Computed values

At the r2SCAN+rVV10 level, β-NaFeO2-type InLiSe2 shows a net magnetization of 0.00 Bohr magnetons per atom.

According to AMSET without the carriers' screening of phonons (r2SCAN's bands fitted to HSE06's, with spin-orbit coupling), SnPbS2 (P21/m, monoclinic) (temperature: 600, bands: hse06, carriers: electrons, doping: 19) has an n-type Seebeck coefficient S (10¹⁹ cm⁻³, 600 K, AMSET) of -346 uV/K, an AMSET power factor at 600 K and optimal electron doping of 25.2 μW/(cm K²), an n-type PF_max at 600 K (AMSET, best axis) of 45.8 μW/(cm K²), a best-to-worst-axis S²σ ratio at 600 K from AMSET, at the electron concentration that maximizes the best-axis S²σ of 3.5 and a maximum figure of merit zT under electron doping at 600 K using an assumed lattice thermal conductivity of 0.60.

According to DFT (r2SCAN), the (130) surface of Sr2Ca3Si5 (Cmcm) has a specific surface energy of 0.62 J/m^2.

According to hybrid DFT (HSE06), Sn2Ge3PI (Fdd2, orthorhombic) has a theoretical energy gap of 0.39 eV.

According to a learned potential, harmonic, on a structure that the potential relaxed and DFT didn't, Hg3Au2Pd3Na (P-3m1, trigonal) (element: Na) has a MLIP-predicted lowest ω_opt(Γ) (< 0 if imaginary) of 28 cm^-1, a highest Γ-point phonon frequency without LO-TO splitting (machine-learning potential) of 253 cm^-1, a minimum phonon frequency over cell-doubling q-points with a machine-learned interatomic potential (negative values denote imaginary frequencies) of -1 cm^-1 and a highest phonon frequency from a machine-learned interatomic potential of 253 cm^-1.

According to hybrid DFT (HSE06), InCdSbTe (R3m, rhombohedral) has a theoretical minimum direct band gap of 0.82 eV.

Experimentally, GeS2 (amorphous) has an optical gap of 3.15 eV. According to DD-RSH-CAM with spin-orbit coupling, GeS2 (P42/nmc, tetragonal) has a theoretical energy gap of 2.62 eV.

According to DFT (r2SCAN), the (11-1) surface of Ca2MoRe2O12 (C2/c) has a VBM depth below vacuum of 8.05 eV.

According to r2SCAN+rVV10, InPF6 (Pa-3, cubic) has an atomic volume of 14.2 Å³/atom.

According to DFT (r2SCAN), Zr2HfO6 (Imma, orthorhombic) has a theoretical density of 5.92 g/cc, a formation energy ΔE_cp relative to the most competing phases of 43 meV per atom and a cohesion energy of 7.58 eV/atom.

According to r2SCAN+rVV10, CdSnN2 (Pna21) has a modulus of elasticity in shear of 50 GPa and an E-modulus of 133 GPa.

According to MPB, on r2SCAN with the gap of HSE06, Al2TeO6 (Pbcn, orthorhombic) has a shortest anomalous-dispersion wavelength λ_min of a waveguide of 564 nm.